{"formula": "reactant complex of the gas-phase reaction MoO2Br2 + Si(NH2)(OSiH3)3 → MoO2(NHSi(OSiH3)3)Br + HBr", "case": "singlet; second reactant: a molecular model of an amino group on oxide; surface modeled: silicon oxynitride", "xc": "r²SCAN-D4//ωB97X-D3(BJ)", "remark": "not checked against measurements", "ΔH(298 K) relative to separated reactants [kJ mol⁻¹]": -64.6}
{"formula": "low-density amorphous structure of InGaZnO₄ at 5.24 grams per cubic centimetre", "case": "H atom (of a hydroxyl; nearest O at 0.996 and 1.60 Å; its O has In at 2.02 Å (which has 4 O), In at 2.12 Å (5 O)) at interstitial H (charge +1; as a hydroxyl; nearest metals Zn at 2.4 Å, In at 2.5 Å, In at 2.7 Å, In at 2.7 Å and Zn at 3.6 Å)", "xc": "r2SCAN", "remark": "such values missed their lab check, which had only other elements; a learned potential made the glass", "quadrupolar coupling C_Q(²H) [MHz]": 0.198, "EFG asymmetry parameter η": 0.10}